Crystal & Case & Functional & Remark & Result \\
\hline
ferroelectric t-PbTiO3(001) (P4mm) between (001)-oriented platinum plates with no voltage across them & 25 cation planes thick, ending in TiO2, fcc Pt strained to fit the film, abrupt single-domain model & TASK on r2SCAN+rVV10 geometries & the same calculation in r2SCAN+rVV10 missed its lab check; includes any change in the interface's bonding & electron barrier change ΔΦn upon polarization switching (away from the electrode minus toward it) 0.52 eV \\
a shorted capacitor of wurtzite AlN (0001) between O-ended IrO2(100) electrodes & 8 cation planes thick, rutile IrO2 strained to fit the film, single domain & PBEsol with a finer k-mesh on r2SCAN+rVV10 geometries & the same calculation in r2SCAN+rVV10 missed its lab check; an electrode reconstructed; an interface reacted; includes any change in the interface's bonding & electron barrier change ΔΦn upon polarization switching (away from the electrode minus toward it) 0.23 eV \\
MFM capacitor at V = 0 (film: Pca21 Hf0.5Zr0.5O2 (001), both electrodes: Mo (110)) & 8 cation planes thick, ordered alloy, bcc Mo strained to fit the film, abrupt single-domain model, polarization counted from cubic fluorite, with W in place of all the outermost cations and 1 O added for each outermost cation at its top interface, at the bottom electrode & TASK on r2SCAN+rVV10 geometries & the same calculation in r2SCAN+rVV10 missed its lab check; includes any change in the interface's bonding & electron barrier change ΔΦn upon polarization switching (away from the electrode minus toward it) 0.20 eV \\
MFM capacitor at V = 0 (film: Pca21 Hf0.5Zr0.5O2 (001), both electrodes: Rh (111)) & monodomain ordered-alloy ferroelectric 8 cation layers thick, fcc Rh constrained to its in-plane lattice, abrupt interfaces, polarization with respect to Fm-3m fluorite & TASK on r2SCAN+rVV10 geometries & the same calculation in r2SCAN+rVV10 missed its lab check; the electrode is strained by up to 5.4%; includes any change in the interface's bonding & electron barrier change ΔΦn upon polarization switching (away from the electrode minus toward it) -0.31 eV \\
a shorted capacitor of wurtzite Al0.67Sc0.33N (0001) between Pt(111) electrodes & 8 cation planes thick, ordered alloy with zigzag chains of the rarer cation, fcc Pt strained to fit the film, single domain, with 1 N added for each outermost cation at its top interface, at the top electrode & TASK on r2SCAN+rVV10 geometries & the same calculation in r2SCAN+rVV10 missed its lab check; an interface reacted; includes any change in the interface's bonding & electron barrier change ΔΦn upon polarization switching (away from the electrode minus toward it) 0.58 eV \\
wurtzite Al0.75Sc0.25N(0001) film sandwiched between Si-terminated CoSi2(111) electrodes under short-circuit conditions & 8 cation planes thick, ordered alloy with zigzag chains of the rarer cation, fluorite-type CoSi2 strained to fit the film, abrupt single-domain model & r2SCAN+rVV10 & this method missed its lab check; an electrode reconstructed; includes any change in the interface's bonding & electron barrier change ΔΦn upon polarization switching (away from the electrode minus toward it) -0.48 eV; electron barrier change ΔΦn upon switching, scaled to the thick-film limit (polarization away from the electrode minus toward it) -0.47 eV; effective charge-screening length l_eff -0.018 angstrom \\
a shorted capacitor of tetragonal (P4mm) BaTiO3 (001) between O-ended RuO2(110) electrodes & 11 cation planes thick, ending in BaO, rutile RuO2 strained to fit the film, single domain & spin-polarized r2SCAN+rVV10 on geometries relaxed without spin & the same calculation in r2SCAN+rVV10 missed its lab check; an interface reacted; sensitive to spin; includes any change in the interface's bonding & electron barrier change ΔΦn upon polarization switching (away from the electrode minus toward it) 0.01 eV \\
tetragonal BaTiO3(001) film (space group P4mm) between two short-circuited SrO-terminated SrRuO3(001) electrodes & 13-cation-layer film, TiO2 termination, SrRuO3 (cubic perovskite) strained to the film lattice, abrupt monodomain model & r2SCAN+rVV10 & this method missed its lab check; includes any change in the interface's bonding & electron barrier change ΔΦn upon polarization switching (away from the electrode minus toward it) 0.54 eV; electron barrier change ΔΦn upon switching, scaled to the thick-film limit (polarization away from the electrode minus toward it) 1.21 eV; effective charge-screening length l_eff 0.156 angstrom \\
tetragonal PbTiO3(001) film (space group P4mm) between two short-circuited SrO-terminated SrRuO3(001) electrodes & 17 cation planes thick, ending in TiO2, cubic perovskite SrRuO3 strained to fit the film, abrupt single-domain model, with Sn in place of all the outermost cations at its top interface, at the bottom electrode & r2SCAN+rVV10 & this method missed its lab check; sensitive to spin; a band edge is near the Fermi level in r2SCAN+rVV10, so carriers may spill into the film; carriers spilled into the film in r2SCAN+rVV10, so barriers and fields reflect a pinned band edge, not the interface; includes any change in the interface's bonding & electron barrier change ΔΦn upon polarization switching (away from the electrode minus toward it) 1.54 eV; electron barrier change ΔΦn upon switching, scaled to the thick-film limit (polarization away from the electrode minus toward it) 3.20 eV; effective charge-screening length l_eff 0.154 angstrom \\
(0001)-oriented wurtzite-type AlN between Co(0001) electrodes at zero bias & 8 cation planes thick, hcp Co strained to fit the film, abrupt single-domain model & PBEsol with a finer k-mesh on r2SCAN+rVV10 geometries & the same calculation in r2SCAN+rVV10 missed its lab check; an electrode reconstructed; includes any change in the interface's bonding & electron barrier change ΔΦn upon polarization switching (away from the electrode minus toward it) -0.09 eV \\
ferroelectric t-BaTiO3(001) (P4mm) between (001)-oriented iridium plates with no voltage across them & 17 cation planes thick, ending in TiO2, fcc Ir strained to fit the film, abrupt single-domain model & PBEsol on r2SCAN+rVV10 geometries & the same calculation in r2SCAN+rVV10 missed its lab check; carriers spilled into the film in r2SCAN+rVV10, so barriers and fields reflect a pinned band edge, not the interface; includes any change in the interface's bonding & electron barrier change ΔΦn upon polarization switching (away from the electrode minus toward it) 0.59 eV \\
a shorted capacitor of wurtzite Al0.67Sc0.33N (0001) between Ti(0001) electrodes & 8 cation planes thick, ordered alloy with zigzag chains of the rarer cation, hcp Ti strained to fit the film, single domain & RPBE on r2SCAN+rVV10 geometries & the same calculation in r2SCAN+rVV10 missed its lab check; an electrode reconstructed; an interface reacted; includes any change in the interface's bonding & electron barrier change ΔΦn upon polarization switching (away from the electrode minus toward it) -0.22 eV \\
a shorted capacitor of wurtzite AlN (0001) between Au(111) electrodes & 8 cation planes thick, fcc Au strained to fit the film, abrupt single-domain model & RPBE on r2SCAN+rVV10 geometries & the same calculation in r2SCAN+rVV10 missed its lab check; the electrode is strained by up to 6.6%; includes any change in the interface's bonding & electron barrier change ΔΦn upon polarization switching (away from the electrode minus toward it) 1.06 eV \\
ferroelectric t-BaTiO3(001) (P4mm) between (001)-oriented platinum plates with no voltage across them & 13 cation planes thick, ending in TiO2, fcc Pt strained to fit the film, abrupt single-domain model & PBEsol with a finer k-mesh on r2SCAN+rVV10 geometries & the same calculation in r2SCAN+rVV10 missed its lab check; carriers spilled into the film in r2SCAN+rVV10, so barriers and fields reflect a pinned band edge, not the interface; includes any change in the interface's bonding & electron barrier change ΔΦn upon polarization switching (away from the electrode minus toward it) 0.41 eV \\
a shorted capacitor of wurtzite AlN (0001) between B-ended TiB2(0001) electrodes & 8 cation planes thick, AlB2-type TiB2 strained to fit the film, abrupt single-domain model & LDA on r2SCAN+rVV10 geometries & the same calculation in r2SCAN+rVV10 missed its lab check; includes any change in the interface's bonding & electron barrier change ΔΦn upon polarization switching (away from the electrode minus toward it) -1.16 eV \\
a shorted capacitor of wurtzite Al0.67Sc0.33N (0001) between Ti-ended TiN(111) electrodes & 8 cation planes thick, ordered alloy with zigzag chains of the rarer cation, at -2% biaxial strain, rock-salt TiN strained to fit the film, abrupt single-domain model & TASK on r2SCAN+rVV10 geometries & the same calculation in r2SCAN+rVV10 missed its lab check; the electrode is strained by up to 7.5%; includes any change in the interface's bonding & electron barrier change ΔΦn upon polarization switching (away from the electrode minus toward it) -1.28 eV \\
a shorted capacitor of polar (Pca21) Hf0.5Zr0.5O2 (001) between Zr-ended ZrB2(0001) electrodes & 8 cation planes thick, ordered alloy, AlB2-type ZrB2 strained to fit the film, abrupt single-domain model, polarization counted from cubic fluorite & spin-polarized r2SCAN+rVV10 on geometries relaxed without spin & the same calculation in r2SCAN+rVV10 missed its lab check; includes any change in the interface's bonding & electron barrier change ΔΦn upon polarization switching (away from the electrode minus toward it) 0.41 eV \\
a shorted capacitor of polar (Pca21) Hf0.5Zr0.5O2 (001) between W(110) electrodes & 8 cation planes thick, ordered alloy, bcc W strained to fit the film, abrupt single-domain model, polarization counted from cubic fluorite, with 1/2 F added for each outermost cation at its top interface, at the bottom electrode & LDA on r2SCAN+rVV10 geometries & the same calculation in r2SCAN+rVV10 missed its lab check; includes any change in the interface's bonding & electron barrier change ΔΦn upon polarization switching (away from the electrode minus toward it) -0.16 eV \\
wurtzite AlN(0001) film sandwiched between Ta-terminated TaC(111) electrodes under short-circuit conditions & 8-cation-layer monodomain film, abrupt interfaces, NaCl-type TaC strained to match & RPBE on r2SCAN+rVV10 geometries & the same calculation in r2SCAN+rVV10 missed its lab check; includes any change in the interface's bonding & electron barrier change ΔΦn upon polarization switching (away from the electrode minus toward it) 0.78 eV \\
MFM capacitor at V = 0 (film: Pca21 Hf0.5Zr0.5O2 (001), both electrodes: TiN (111) with Ti termination) & 8 cation planes thick, ordered alloy, at +2% biaxial strain, rock-salt TiN strained to fit the film, abrupt single-domain model, polarization counted from cubic fluorite & LDA on r2SCAN+rVV10 geometries & the same calculation in r2SCAN+rVV10 missed its lab check; a band edge is near the Fermi level in r2SCAN+rVV10, so carriers may spill into the film; includes any change in the interface's bonding & electron barrier change ΔΦn upon polarization switching (away from the electrode minus toward it) 0.34 eV \\
wurtzite Ga0.67Sc0.33N(0001) film sandwiched between Nb-terminated NbN(111) electrodes under short-circuit conditions & film thickness 8 cation planes, less abundant cation ordered in zigzag chains, rock-salt-structured NbN strained in-plane to match the film, atomically sharp interfaces, single-domain state & RPBE on r2SCAN+rVV10 geometries & the same calculation in r2SCAN+rVV10 missed its lab check; the electrode is strained by up to 6.2%; includes any change in the interface's bonding & electron barrier change ΔΦn upon polarization switching (away from the electrode minus toward it) 0.17 eV \\
MFM capacitor at V = 0 (film: Pca21 Hf0.5Zr0.5O2 (001), both electrodes: Pt (111)) & monodomain ordered-alloy ferroelectric 8 cation layers thick, fcc Pt constrained to its in-plane lattice, abrupt interfaces, polarization with respect to Fm-3m fluorite & RPBE on r2SCAN+rVV10 geometries & the same calculation in r2SCAN+rVV10 missed its lab check; the electrode is strained by up to 5.7%; an electrode reconstructed; includes any change in the interface's bonding & electron barrier change ΔΦn upon polarization switching (away from the electrode minus toward it) -0.13 eV \\
a shorted capacitor of polar (Pca21) Hf0.5Zr0.5O2 (111) between Ru(0001) electrodes & 6 cation planes thick, ordered alloy, hcp Ru strained to fit the film, abrupt single-domain model, polarization counted from cubic fluorite, with 1/2 N added for each outermost cation at its top interface, at the top electrode & LDA on r2SCAN+rVV10 geometries & the same calculation in r2SCAN+rVV10 missed its lab check; includes any change in the interface's bonding & electron barrier change ΔΦn upon polarization switching (away from the electrode minus toward it) -0.05 eV \\
MFM capacitor at V = 0 (film: Pca21 ZrO2 (111), both electrodes: WN (0001) with W termination) & 6-cation-layer monodomain film, abrupt interfaces, NiAs-type WN electrodes strained to match, cubic fluorite as the polarization reference & PBEsol with a finer k-mesh on r2SCAN+rVV10 geometries & the same calculation in r2SCAN+rVV10 missed its lab check; includes any change in the interface's bonding & electron barrier change ΔΦn upon polarization switching (away from the electrode minus toward it) -0.53 eV \\
MFM capacitor at V = 0 (film: Pca21 HfO2 (001), both electrodes: Mo (110)) & 6 cation layers thick, bcc Mo strained to match the film, single domain with abrupt interfaces, polarization relative to cubic fluorite & RPBE on r2SCAN+rVV10 geometries & the same calculation in r2SCAN+rVV10 missed its lab check; the film is so thin that its interfaces distort its middle; includes any change in the interface's bonding & electron barrier change ΔΦn upon polarization switching (away from the electrode minus toward it) -0.19 eV \\
(0001)-oriented wurtzite-type GaN between B-terminated TiB2(0001) electrodes at zero bias & 8 cation layers thick, AlB2-type TiB2 strained to match the film, abrupt interfaces, single domain & PBEsol on r2SCAN+rVV10 geometries & the same calculation in r2SCAN+rVV10 missed its lab check; the electrode is strained by up to 5.2%; carriers spilled into the film in r2SCAN+rVV10, so barriers and fields reflect a pinned band edge, not the interface; includes any change in the interface's bonding & electron barrier change ΔΦn upon polarization switching (away from the electrode minus toward it) -1.33 eV \\
MFM capacitor at V = 0 (film: Pca21 HfO2 (001), both electrodes: TiN (111) with Ti termination) & 6 cation layers, rock-salt TiN strained to match the film, abrupt interfaces, single domain, polarization referenced to cubic fluorite & RPBE on r2SCAN+rVV10 geometries & the same calculation in r2SCAN+rVV10 missed its lab check; the film is so thin that its interfaces distort its middle; includes any change in the interface's bonding & electron barrier change ΔΦn upon polarization switching (away from the electrode minus toward it) -0.09 eV \\
a shorted capacitor of tetragonal (P4mm) BaTiO3 (001) between TiN(001) electrodes & 17 cation planes thick, ending in TiO2, rock-salt TiN strained to fit the film, abrupt single-domain model & RPBE on r2SCAN+rVV10 geometries & the same calculation in r2SCAN+rVV10 missed its lab check; the electrode is strained by up to 6.1%; carriers spilled into the film in r2SCAN+rVV10, so barriers and fields reflect a pinned band edge, not the interface; includes any change in the interface's bonding & electron barrier change ΔΦn upon polarization switching (away from the electrode minus toward it) 0.18 eV \\
a shorted capacitor of polar (Pca21) Hf0.5Zr0.5O2 (001) between RuAl(110) electrodes & 8 cation planes thick, ordered alloy, CsCl-type RuAl strained to fit the film, abrupt single-domain model, polarization counted from cubic fluorite & PBEsol on r2SCAN+rVV10 geometries & the same calculation in r2SCAN+rVV10 missed its lab check; includes any change in the interface's bonding & electron barrier change ΔΦn upon polarization switching (away from the electrode minus toward it) 0.12 eV \\
wurtzite Al0.67Sc0.33N(0001) film sandwiched between Al-terminated IrAl(001) electrodes under short-circuit conditions & 8 cation monolayers, alloy ordered with zigzag chains of the minor cation, misfit taken up by straining the CsCl-type IrAl, atomically abrupt interfaces, no domain walls & LDA on r2SCAN+rVV10 geometries & the same calculation in r2SCAN+rVV10 missed its lab check; the electrode is strained by up to 5.7%; a band edge may be pinned at the Fermi level; includes any change in the interface's bonding & electron barrier change ΔΦn upon polarization switching (away from the electrode minus toward it) -1.10 eV \\
MFM capacitor at V = 0 (film: Pca21 Hf0.5Zr0.5O2 (001), both electrodes: RuO2 (100) with O termination) & 8 cation planes thick, ordered alloy, rutile RuO2 strained to fit the film, abrupt single-domain model, polarization counted from cubic fluorite & spin-polarized r2SCAN+rVV10 on geometries relaxed without spin & the same calculation in r2SCAN+rVV10 missed its lab check; sensitive to spin; includes any change in the interface's bonding & electron barrier change ΔΦn upon polarization switching (away from the electrode minus toward it) 1.72 eV \\
w-AlN(0001) parallel-plate capacitor (TiN(110) plates, shorted, V = 0) & 8-cation-layer monodomain film, abrupt interfaces, NaCl-type TiN strained to match & r2SCAN+rVV10 & this method missed its lab check; the electrode is strained by up to 6.0%; includes any change in the interface's bonding & electron barrier change ΔΦn upon polarization switching (away from the electrode minus toward it) 1.46 eV; electron barrier change ΔΦn upon switching, scaled to the thick-film limit (polarization away from the electrode minus toward it) 1.55 eV; effective charge-screening length l_eff 0.051 angstrom \\